* zinc-blende GaSb, Pt_i defect: r2SCAN+rVV10 Bader charge of the Pt atom (defect charge 0) -0.79 e
* OH⁻-mediated Si–N bond breaking in the SiF3-NHSiH3 cluster model of silicon nitride in water, associative pathway, 6 additional explicit waters, etchant concentration 1 mol/L: PBE0-D3(BJ)/SMD//B3LYP-D4 (remark: this method missed its lab check) Gibbs energy of the reactant complex relative to the separated reactants (25 °C) 7.0 kJ/mol, Gibbs energy of the first transition state relative to the separated reactants (Si-O forms and H transfer, 25 °C) 32.4 kJ/mol, Gibbs energy of the first intermediate relative to the separated reactants (adduct, 25 °C) -69.3 kJ/mol, Gibbs energy of the second transition state relative to the separated reactants (Si-O forms, 25 °C) -12.2 kJ/mol, Gibbs energy of the second intermediate relative to the separated reactants (adduct, 25 °C) -18.5 kJ/mol, Gibbs energy of the third transition state relative to the separated reactants (2 H transfers, 25 °C) -10.6 kJ/mol
* nitrogen vacancy with added fluorine near the interface between Si3N4 and (001) silicon, at a depth of 3.7 Å in amorphous Si3N4 from interface 1: HSE06 hybrid DFT (remark: one site in one model; shallow levels aren't counted) stable charge with the Fermi level at the VBM of Si 2 e, stable charge with the Fermi level at the CBM of Si 0.00 e
* the aqueous cleavage of the Si-H bond of Si-H at a corner of a ten-atom cage cut from silicon and capped with H, as on a (111) face (a cluster model of silicon) by acid hydrolysis with H3O⁺, 3 further explicit waters, etchant at 1 mol/L, direct path with no adduct: ωB97M-V/SMD//B3LYP-D4 (remark: this method missed its lab check; the change with temperature is unreliable; probably too high, as the hydronium must stay beside the bond) Gibbs energy barrier at 80 °C (largest rise from the reactants or any minimum reached first) 200.0 kJ/mol, log10 of the Eyring rate per bond in s⁻¹ (80 °C, 1 mol/L of etchant) -16.7, Gibbs energy barrier at 160 °C (largest rise from the reactants or any minimum reached first) 216.1 kJ/mol, log10 of the Eyring rate per bond in s⁻¹ (160 °C, 1 mol/L of etchant) -13.1
* h-BN in P6_3/mmc, No. 194, (H_i–C_N) defect complex, at the measured lattice, charge -1, spin 1/2, about C3v symmetry, nucleus: B with 3 N at 1.45 Å, 3.32 Å from the atom with the most spin, mean of 3 alike: HSE06 hybrid DFT (remark: this charge is never the stable one) quadrupole coupling eQVzz/h of ¹¹B 3.63 MHz, field-gradient asymmetry η 0.07, net spin on the atom (in its Voronoi cell) 0.021 electrons, net s spin on the atom (in its PAW sphere) 0.001 electrons, net p spin on the atom (in its PAW sphere) 0.012 electrons
* pristine Mo(110) slab, band of the rock of CH3 bonded to three Mo (the higher in wavenumber of 2 such; one mode per cell) at the reacting site after the step OMe* → O* + CH3* (earlier: OMe is adsorbed alone), slab model with a cell area of 1.1 nm²: rev-vdW-DF2 (remark: not checked against measurements; the product may have lower forms) infrared intensity (per cell, field normal to the surface) 0.0 km/mol
* unpassivated (010) face of β-Ga2O3, ordered monolayer of the thiol C6H6S (R-SH → RS* + H*, R = phenyl, H* on a surface anion), packing density 2.91 molecules/nm², 2 per supercell: r2SCAN+rVV10 on rev-vdW-DF2 geometries (remark: this kind of calculation missed its lab check; such changes were mostly too negative) change in work function on coating (the step in the vacuum level, with no band bending) -1.04 eV
* a regular Ge-Ge bond with added 2 H near the interface of GeO2 on Ge(001) (model 2), 0.0 Å into the Ge from interface 1: HSE06 hybrid DFT (remark: one site in one model; one charge is only metastable; the passivant doesn't stay bonded at the defect; the defect moves or rebonds away from this site; this method missed its lab check) transition level above valence band of Ge (+2/0) -0.08 eV, transition level above valence band of Ge (+1/0) -0.26 eV
* a-Ga-Zn-O (cation ratio Ga:Zn = 1:1), Zn atom (bonded to 5 O; to 4 O without the defect; 2.83 Å from the defect) at an O vacancy (charge +2; the missing O was bonded to 1 Ga and 2 Zn; nearest metals Zn at 1.9 Å, Ga at 2.4 Å, Zn at 2.4 Å, Ga at 2.7 Å and Zn at 2.8 Å): r2SCAN meta-GGA (remark: not checked against measurements; a learned potential made the glass; without the cell's charged background, about 0.2 eV higher per unit of positive charge; with the core hole its sign may differ) initial-state Zn 1s binding-energy shift (relative to its element's mean in the defect-free film) 0.16 eV, initial-state Zn 1s binding-energy shift (relative to the same atom without the defect) -0.09 eV
* Nb at the Σ11 (113)[1-10] symmetric tilt grain boundary of fcc Ir, ground-state solute position, one solute per 0.86 nm² of boundary: r2SCAN meta-GGA shortest Nb-Ir distance from the solute 2.73 Å, Bader charge of the Nb solute 1.64 e, Voronoi volume of the Nb solute 15.1 Å³
* the second intermediate in the aqueous cleavage of the Si-Si bond of SiH2(SiH3)-SiH3 (a cluster model of silicon) by OH⁻, 4 further explicit waters, etchant at 1 mol/L, associative path; at this point: with the bond broken and a new group on the center: ωB97M-V/SMD//B3LYP-D4 intrinsic atomic orbital charge on the central Si 0.84 e, intrinsic atomic orbital charge on the leaving Si -0.24 e, Si-O Wiberg bond order (new bond) 0.76
* the gas-phase dissociation SnF(hmds)⁻ → SnF + hmds⁻, hmds: bis(trimethylsilyl)amido: ωB97M-V//ωB97X-D3(BJ) (remark: not checked against measurements) dissociation energy at 0 K 2.02 eV